Calculated properties

| Crystal | System | Functional | Remark | Result |
|---|---|---|---|---|
| Ge3≡Ge• dangling bond near the GeO2/Ge(001) interface | 0.8 angstroms inside the germanium from interface 1 | HISS | one site in one model; the same calculation in HSE06 failed its lab check on Si and SiC | thermodynamic charge-state transition energy (0/-1) from the top of the germanium valence band 0.32 eV |
| Ge3≡Ge• dangling bond near the HfO2/Ge(001) interface | 0.4 Å beneath the top (001) surface of Ge in contact with HfO2, interface 1 | TASK | one site in one model; one charge is only metastable; a nearby site is lower; a lower state of another sort isn't counted; the same calculation in HSE06 failed its lab check on Si and SiC | thermodynamic charge-state transition energy (+1/0) from the top of the germanium valence band -0.35 eV |
| Ge dangling bond (backed by two Ge and one O) with P in place of the Ge near the interface of SiO2 on Ge(001) | 0.6 angstroms inside the germanium from interface 1 | TASK | one site in one model; one charge is only metastable; the same calculation in HSE06 missed its lab check | thermodynamic charge-state transition energy (+2/0) from the top of the germanium valence band -1.38 eV |
| N_Ge at a Ge dangling-bond site backed by three Ge atoms near the Ge(001)/Al2O3 interface | 0.3 Å beneath the top (001) surface of Ge in contact with Al2O3, interface 1 | HISS | one site in one model; the defect moves or rebonds away from this site; the same calculation in HSE06 missed its lab check | thermodynamic charge-state transition energy (+2/0) from the top of the germanium valence band 0.03 eV |